According to HSEsol, a 2D sheet of WSO6 (remark: doubtful: this k-mesh is coarse for a metal) has a work function of 9.54 eV.

According to PBEsol, a 2D sheet of carbon (C) (biaxially strained in plane by -3%) (remark: doubtful) has a work function of 4.04 eV.

According to rSCAN, a sheet of MoReS2Se2 (+4.5% uniaxial strain in its plane, at right angles to a shortest lattice vector, other dimensions held) (remark: doubtful) has a work function of 5.06 eV.

According to PBEsol, a sheet of NiOCl (on the lattice of CrOCl) has a work function of 6.06 eV.

At the revPBE+D3(BJ) level, a 2D sheet of tin copper oxide (SnCuO2) (remark: doubtful) shows a work function of 4.86 eV.

According to PBEsol, a 2D sheet of cobalt phosphorus trisulfide (CoPS3) has a work function of 4.79 eV.

According to PBE, a sheet of MnSiS3 (remark: doubtful) has a work function of 4.53 eV.

At the PBE level, a 2D sheet of HgGaSSe (biaxially strained in plane by -1%) (remark: doubtful) shows a work function of 5.93 eV.

At the PBEsol level, a 2D sheet of ordered W0.5Mo0.5O3 (biaxially strained in plane by -1%) (remark: doubtful) shows a work function of 8.41 eV.

According to r2SCAN, a sheet of TaWS4 has a work function of 5.97 eV.

According to PBEsol, a 2D sheet of hafnium tin telluride (HfSnTe4) has a work function of 4.67 eV.

According to MS2, a sheet of Ta2SiS2 has a work function of 5.21 eV.

According to PBE, a 2D sheet of iron selenide (FeSe) (biaxially strained in plane by +1.5%) (remark: doubtful) has a work function of 4.45 eV.

According to revPBE, a 2D sheet of chromium niobium selenide (CrNbSe4) (biaxially strained in plane by -1.2%) (remark: doubtful: the cells may differ in a second way, such as a distortion that only some of them made, so their differences needn't come from the stated change) has a work function of 5.28 eV.

At the PBE level, a 2D sheet of titanium diselenide (TiSe2) shows a work function of 5.34 eV.

According to PBEsol, a 2D sheet of TiSSe (remark: doubtful) has a work function of 5.44 eV.

According to PBE, a sheet of SrHfSe6 (remark: doubtful) has a work function of 4.75 eV.

According to MS2, a sheet of NbSSe (remark: doubtful) has a work function of 5.02 eV.

According to PBEsol, a sheet of CoO2 (+1.6% uniaxial strain in its plane, at right angles to a shortest lattice vector) has a work function of 7.60 eV.

According to PBEsol, a 2D sheet of lanthanum tritelluride (LaTe3) has a work function of 5.05 eV.

According to LDA, a 2D sheet of gold difluoride (AuF2) has a work function of 6.51 eV.

At the LDA level, a 2D sheet of In2BiSbSe3Te3 (same cell size and shape as BiAs2SbSe3Te3) (remark: doubtful) shows a work function of 5.78 eV.

At the PBEsol level, a 2D sheet of tungsten titanium selenide (WTiSe4) shows a work function of 5.56 eV.

According to PBEsol, a 2D sheet of zirconium molybdenum sulfide (ZrMoS4) has a work function of 6.14 eV.